DFT results

We ran PBE0 on EuLu6ZrMo12O48 (space group P1) (remark: the magnetic order is undecided) and found that its net magnetization is 0.1 μB per atom.
We ran HSE06 on triclinic Mg3Ga4Al2Te12 (space group P1, triclinic) and found that its computed minimum direct band gap is 2.29 eV and its bandgap calculated with spin–orbit coupling (SOC) is 2.05 eV.